DFT-LDA gives MoSiC<sub>2</sub> (space group P6<sub>3</sub>mc, No. 186) (+1% biaxial strain in the (0001) plane) (remark: doubtful: the average over energy may be far from the value at the Fermi level itself, and can even change the other way) a density of states within about 0.2 eV of the Fermi level of 0.346 states/eV per atom.

PET-OMat-S (machine-learned potential) predicts that V2MnCoAs2 (space group R3m) (-4.5% biaxial strain in the (11-20) plane, other dimensions held) (remark: without LO-TO splitting) has a top optical phonon of 379 cm⁻¹.

SevenNet-l3i5 (machine-learned potential) predicts that cesium indium chloride (CsInCl<sub>4</sub>) (space group R-3m, No. 166) has a lowest optical phonon at the zone centre (negative if imaginary) of -110.8 cm⁻¹.

DFT (PBEsol) predicts that Mg3Zn4S3Se4 (space group Imm2) (-4.5% biaxial strain in the (001) plane) has a lattice constant a of 3.808 Å, a lattice constant b of 3.808 Å, a lattice constant c of 41.74 Å, a density of 4.096 g/cm³, a mean distance to the nearest neighbour of 2.391 Å and a shortest distance from Mg to its first shell of neighbours of 2.423 Å.

PBE+D3(BJ) predicts that InSbSeTe<sub>2</sub> (space group R3m, No. 160) (-4.5% biaxial strain in the (0001) plane) has a strain normal to the (0001) plane of 4.719 %.

r2SCAN meta-GGA predicts that ordered Hg<sub>0.25</sub>Zn<sub>0.75</sub>S<sub>0.5</sub>Se<sub>0.5</sub> (space group Cm, No. 8) (-1.5% uniaxial strain along [100]) has a volume of 22.5 Å³ per atom.

r2SCAN meta-GGA predicts that wurtzite magnesia (space group P6<sub>3</sub>mc, No. 186) (remark: doubtful) has a mean distance to the nearest neighbour of 1.968 Å and a lattice constant c of 5.024 Å.

PET-OMAD-S (machine-learned potential) predicts that platinum cobalt silicide (Pt<sub>3</sub>CoSi<sub>4</sub>) (space group P2<sub>1</sub>/m, No. 11) (+3% biaxial strain in the (010) plane) has a volume of 14.2 Å³ per atom.

DFT (PBE) gives lanthanum iron phosphide (LaFe<sub>4</sub>P<sub>12</sub>) (space group Im-3, No. 204) (-1.6% uniaxial strain along [111]) a density of states within about 0.4 eV of the Fermi level of 0.305 states/eV per atom, an energy relative to the unstrained cell of 3.227 meV/atom and a uniaxial stress, positive in tension of -4.532 GPa.

LAK gives Ni2H (space group R-3m) (remark: doubtful) a volume of 8.1 Å³ per atom.

MACE-MPA-0 (machine-learned potential) gives calcium magnesium lead germanide (Ca<sub>2</sub>MgPbGe<sub>2</sub>) (space group I-4, No. 82) a shear modulus (Hill average) of 12.30 GPa, a Young's modulus (Hill average) of 33.26 GPa, a highest zone-centre vibration of the computed cell of 206.4 cm⁻¹ and an energy relative to the P-4m2 order with 100% unlike pairs of 88.99 meV/atom.

DFT (PBE) predicts that Fe3Co3Ga2C (space group P4mm) (-1% biaxial strain in the (001) plane) has a density of states within about 0.2 eV of the Fermi level of 0.686 states/eV per atom, a spin polarisation near the Fermi level of -61.44 % and a largest spin moment on one atom of 2.435 μB.

PBE+rVV10L gives vanadium tungsten oxide (VWO<sub>5</sub>) (space group Amm2, No. 38) (on the lattice of IrWO5) a density of states within about 0.2 eV of the Fermi level of 0.394 states/eV per atom, a spin polarisation near the Fermi level of 86.09 % and a largest spin moment on one atom of 0.857 μB.

HSE06@PBE gives a 2D form of Zn<sub>3</sub>Pb<sub>2</sub>SiCl<sub>18</sub> a computed band gap of 2.76 eV.

r2SCAN meta-GGA gives lanthanum manganese germanide (LaMn<sub>2</sub>Ge<sub>2</sub>) (space group I4/mmm, No. 139) (no spin) (remark: doubtful: it includes the strain energy of another functional's geometry) an energy relative to the ferromagnetic start of 855.0 meV per Mn atom.

rigid-ion Morse (force field) predicts that rhombohedral manganese nickel titanium oxide (MnNiTi2O6) (space group R3) (+2.25% [11-20]/[0001] shear strain) has an energy relative to the unstrained cell of 0.928 meV/atom and a shear stress of 1.225 GPa.